amorphous InGaZnO4 cooled from the melt at 270 K/ps, O atom (bonded to 2 In and 1 Zn; 2.95 Å from the defect) at interstitial H (charge -1; as a hydroxyl; nearest metals Zn at 2.3 Å, Zn at 2.4 Å, In at 3.0 Å, Ga at 3.0 Å and In at 3.0 Å) | HSE06 on r²SCAN geometries (remark: such values missed their lab check; a learned potential made the glass; metals trap two of the electrons, and in HSE06 such forms are almost never as stable as charge +1) | NQCC C_Q for ¹⁷O 4.68 MHz
gaseous TaF4(NiPr2), name: (diisopropylamido)tetrafluorotantalum | ωB97X-D3(BJ) | zero-point energy EZP 5.601 eV
near-interface dangling-bond defect on a C atom bonded to three Si atoms, in SiO2 on the polar (0001)/(000-1) surfaces of 4H-SiC, 0.8 Å into the 4H-SiC from interface 2, the C face, (000-1), of 4H-SiC against SiO2, total charge -1, reaction: C-H → bare C + H in a nearby bond | HISS (remark: one path at one site in one model; the bonds that change differ from those named; the same calculation in HSE06 missed its lab check) | forward activation energy 3.21 eV | reverse reaction barrier 2.52 eV | reaction energy, ΔE 0.69 eV
splitting of Al(C2H5)3* into Al(C2H5)2* and C2H5* on the aluminum-terminated (110) face of Al3Ta already carrying 5.7 adsorbed bromine atoms per square nanometer, surface cell area 1.4 nm² | r²SCAN+rVV10//rev-vdW-DF2 (remark: the same calculation in rev-vdW-DF2 missed its lab check on clean surfaces' barriers; the barrier may be far too high, as the path may not begin at the reactant's lowest pose; the layer rearranges into a higher form than its reference, and a lower one may exist; only an estimate, as no saddle converged; it binds differently on the clean surface; the clean surface's value is doubtful) | change in transition-state energy from the clean surface, with both energies relative to the gas 0.70 eV
amorphous oxide of In and Zn in the atomic ratio 2:1, Zn atom (bonded to 4 O; 3.66 Å from the defect) at an O vacancy holding two H (charge +2; as one H on metal and a hydroxyl; the missing O was bonded to 1 In and 2 Zn; nearest metals Zn at 1.7 Å, In at 2.1 Å, Zn at 2.5 Å, In at 3.4 Å and In at 3.5 Å) | r²SCAN (remark: such values missed their lab check; a learned potential made the glass) | ⁶⁷Zn quadrupole coupling constant (C_Q) -13.5 MHz | EFG tensor asymmetry 0.55
amorphous oxide of Ga and Zn in the atomic ratio 2:1, Zn atom (neighbours O at 1.91, 2.00 and 2.02 Å; nearest metal Ga at 2.70 Å; 3.17 Å from the defect) at an O vacancy holding one H (charge 0; as H on metal; the missing O was bonded to 2 Ga and 1 Zn; nearest metals Ga at 1.8 Å, Zn at 2.0 Å, Ga at 2.4 Å, Ga at 2.6 Å and Zn at 3.2 Å) | HSE06 on r²SCAN geometries (remark: a learned potential made the glass; it may ionize in a larger cell; this form is never the stable one in HSE06) | integrated s spin density within the atom's PAW sphere 0.037 electrons | atomic p spin population (PAW sphere) 0.042 electrons | l = 2 spin population in the atom's PAW augmentation sphere 0.017 electrons
amorphous oxide of Ga and Zn in the atomic ratio 1:2, O atom (bonded to 2 Ga and 2 Zn at 1.87 to 2.28 Å), non-defective cell, melt-quench realization 6 | r²SCAN with semicore states (remark: such values missed their lab check; a learned potential made the glass) | NQCC C_Q for ¹⁷O -4.67 MHz
the aqueous oxidation of the Si-C bond of SiF3-CH2SiH3 (a cluster model of SiC or SiCO) by HO2⁻, 3 further explicit waters, etchant at 1 mol/L, multistep oxidation | ωB97M-V/SMD//B3LYP-D4 (remark: this method missed its lab check; probably too high, as this functional overestimates saddles with a long O-O bond) | Gibbs energy of the third transition state relative to the separated reactants (C-O forms, Si-C breaks, O-O breaks and H transfer, 25 °C) 81.7 kJ/mol
amorphous oxide of In and Ga in the atomic ratio 1:5, non-defective cell, melt-quench realization 5 | LAK ΔSCF on r²SCAN geometries (remark: such values missed their lab check; a learned potential made the glass) | avg. O 1s − In 3d BE separation shift (sample minus In2O3 crystal) 0.44 eV | change in the site-averaged binding-energy spacing ΔEB(O 1s − Ga 2p) on going from crystalline β-Ga2O3 to the sample -0.13 eV
[Ti(C2H8O7P2)(OH)2(H2O)2]²⁺(aq), octahedral, singlet, ligand bound by 2 phosphoryl O, protonated at alcohol O and phosphoryl O ×4; ligand, in any protonation state: 1-hydroxyethane-1,1-diphosphonate | ωB97M-V/SMD//B3LYP-D4 with no outer waters | highest occupied molecular orbital (HOMO) energy -11.119 eV | energy of the lowest unoccupied molecular orbital (which may be diffuse) -0.450 eV | gas-to-solution transfer energy (continuum solvent model) -847.9 kJ/mol | dipole moment relative to the centre of mass 2.85 D
H2PO4⁻-induced Si–O bond scission in Si(OSiH3)(CH3)2–OSiH3 (low-k OSG cluster model) in aqueous solution, extra explicit waters: 3, etchant: 1 M, mechanism: associative | ωB97M-V/C-PCM//B3LYP-D4 (remark: this method missed its lab check; the change with temperature is unreliable) | log10 of the per-bond transition state theory rate in s⁻¹ at 80 °C in 1 M etchant -0.3 | log10 of the per-bond transition state theory rate in s⁻¹ at 160 °C in 1 M etchant 0.2
hydroxylated anatase TiO2(001), with 4.7 terminal OH per nm², surface Ti atom (bonded to 5 O, and to O of the adsorbate; 1.6 Å below the adsorbate-free surface's top heavy atom) beside intact adsorbed MeCHO, coverage 0.78 per nm² | r²SCAN on r²SCAN+rVV10 geometries (remark: the real surface's full reconstruction is left out; at best metastable, as a reacted form is lower) | ground-state Bader charge of Ti 2.32 e | Bader charge of Ti with the core hole (hole charge included) 2.12 e
a bilayer of GaSe-type In2SeTe (Se-In-In-Te from the bottom) midway between AbbA BccB and AbbA CaaC stacking, sites lettered from the bottom, anions in capitals | LDA (remark: not checked against measurements) | relative stacking energy (AbbA BccB set to zero) 28.09 meV per unit cell | vdW gap d_vdW (atomic plane to atomic plane) 3.133 Å | potential step ΔV (upper minus lower vacuum) 464.6 mV
CoSi2 (cobalt disilicide) (space group Fm-3m, cubic), B trapped at a vacancy of Co, nearest neighbors of B: 8 Si | r²SCAN (remark: rough, from a coarse k-mesh) | relaxation volume ΔV_rel -4.4 Å3
interstitial H near the interface of orthorhombic HfO2(100) on amorphous SiO2, 1.9 Å into the amorphous SiO2 from interface 1, bonded to 1 O at charge +1, bonded to 1 Si at charge -1 | r²SCAN (remark: one site in one model; the H stays a proton, with its electrons on the stack's own atoms; its depth differs with its charge; the same calculation in HSE06 missed its lab check) | effective U for charge state 0 -3.26 eV
amorphous In-Zn oxide (In:Zn = 1:2), hydroxyl's O at interstitial H (charge +1) | r²SCAN with half a core hole (remark: such values missed their lab check; a learned potential made the glass; some sites aren't minima in HSE06; some sites include a lasting rearrangement of the glass) | mean O K-edge absorption onset over 27 sites (cross-section threshold 0.25 Mb, 1 eV broadening, calibrated to the measured ZnO peak) 533.45 eV | min E_onset of the O K edge (27 sites, σ_abs = 0.25 Mb, broadening 1 eV, aligned to exp. ZnO peak) 532.62 eV | upper end of the range of oxygen K-edge onsets across 27 sites (defined at 0.25 Mb, 1 eV spectral broadening, energy axis calibrated with the measured ZnO peak) 534.15 eV | 1σ width of the distribution of O K-edge absorption onset energies over 27 sites 0.38 eV | ⟨E_onset⟩ of the O K edge (mean of 3 sites coordinated to 2 In, σ_abs = 0.25 Mb, broadening 1 eV, aligned to exp. ZnO peak) 532.98 eV | photon energy at which the O K-edge cross-section first reaches 0.25 Mb, averaged over the 6 sites bonded to 2 In and 1 Zn (1 eV broadening, calibrated to the measured ZnO peak) 533.43 eV
hexagonal cadmium selenide, Ni-on-Cd substitution (Ni_Cd) | HSE06 (remark: this method missed its lab check) | only stable charge state q 0.00 e
bare α-Al2O3(0001), reaction SiH(NMe2)3 → SiH(NMe2)2* + NMe2* (dissociative adsorption), 1.37 nm² supercell | HSE06-D3(BJ)//r²SCAN+rVV10 (remark: not checked against measurements) | binding energy of the reactant to the surface (negative if bound) -2.66 eV | reaction energy from infinitely separated reactants to the product, best site found -3.27 eV
ordered PbZr0.5Ti0.5O3 (space group R3m, rhombohedral), Re-on-Ti substitution (Re_Ti) | r²SCAN (remark: this charge state isn't settled) | rhenium Bader net charge at a total defect charge of +3 3.15 e | rhenium Bader net charge at a total defect charge of +2 2.90 e | rhenium Bader net charge at a total defect charge of +1 2.63 e | rhenium Bader net charge at a total defect charge of 0 2.33 e | rhenium Bader net charge at a total defect charge of -3 1.87 e
an isolated pair of neutral Hf and Hg atoms, lowest electronic state found, head-on collision, by centre-of-mass energy | scalar-relativistic Hartree-Fock (remark: not checked against measurements; lacks spin-orbit coupling, which matters here) | r_min(E = 1 eV) 2.634 Å | r_min(E = 3 eV) 2.255 Å | r_min(E = 10 eV) 1.887 Å | r_min(E = 30 eV) 1.572 Å | r_min(E = 100 eV) 1.262 Å | r_min(E = 300 eV) 1.011 Å
MgZn3Se4 (space group P-43m), interstitial W, an ordered alloy | DD-RSH-CAM | nearest-neighbour W–Se distance, charge state +3 2.68 Å | nearest-neighbour W–Zn distance, charge state +2 2.65 Å | nearest-neighbour W–Zn distance, charge state +1 2.62 Å | nearest-neighbour W–Zn distance, charge state 0 2.51 Å | nearest-neighbour W–Zn distance, charge state -1 2.52 Å
W(CO)6 adsorbed on aminated monoclinic HfO2(001), with 3.8 bridging NH2 and 3.8 bridging OH per nm², associative (non-dissociative) adsorption at 0.95 nm⁻² | r²SCAN+rVV10 (remark: the surface is metastable, as it has a lower form; at best metastable, as a reacted form is lower in r2SCAN+rVV10) | E_def,surf 0.02 eV | ΔE_def of the adsorbate 0.01 eV | interaction term of the adsorption energy, with adsorbate and surface in their deformed geometries -0.68 eV | nonlocal vdW term of the adsorption energy -0.47 eV
gas-phase reaction of Zn(C2H5)2 with (CH3)3CNH2 to form Zn((CH3)3CNH)(C2H5) by proton transfer and C2H6 elimination | ωB97X-D3(BJ) | d(Zn-C) for the reacting bond of reactant 1 1.96 Å | Zn–C Mayer bond order in the first reactant (reacting bond) 0.97 | first reactant's Hirshfeld charge on zinc 0.48 e | separation between the H and N atoms of the second reactant's reacting bond 1.02 Å | second-reactant Mayer bond order for the H–N bond that undergoes reaction 0.99
α-cristobalite SiO2(101) surface with 4.9 single silanol groups per nm², band of the Si-O stretch of OH bonded to Si (2 modes per cell) at the reacting site after the step O-HfCl3* + NH3 → O-HfCl2(NH2)* + HCl (earlier: HfCl4 binds at O-H and loses Cl as HCl), cell area 1.6 nm² | PBEsol (remark: not checked against measurements; another conformer than in r2SCAN+rVV10; the product may have lower forms; rough, from few k-points) | IR intensity per cell summed over both in-plane directions 230 km/mol